hybrid DFT (HSE06) predicts that Rh on Al's site in α-Al2O3 [R-3c] (charge +2, spin 1, about C1 symmetry, nucleus: O with 3 Al at 1.90 to 2.08 Å and 1 Rh at 1.95 Å, 1.95 Å from the atom with the most spin) has a principal ¹⁷O hyperfine value (smallest in size) of 1.48 MHz, a principal ¹⁷O hyperfine value (middle in size) of 3.09 MHz, a principal ¹⁷O hyperfine value (largest in size) of -14.8 MHz and a core-polarization part of the isotropic ¹⁷O hyperfine coupling of 3.31 MHz.

hybrid DFT (HSE06) gives interstitial Ir in monoclinic HfO2 [P21/c] (charge 0, spin 1/2, about C1 symmetry, nucleus: O with 1 Ir at 2.08 Å and 3 Hf at 2.14 to 2.16 Å, 2.08 Å from the atom with the most spin) (remark: this charge is never the stable one) a principal ¹⁷O hyperfine value (smallest in size) of -2.05 MHz, a principal ¹⁷O hyperfine value (middle in size) of -2.91 MHz, a principal ¹⁷O hyperfine value (largest in size) of -9.61 MHz and a core-polarization part of the isotropic ¹⁷O hyperfine coupling of 0.68 MHz.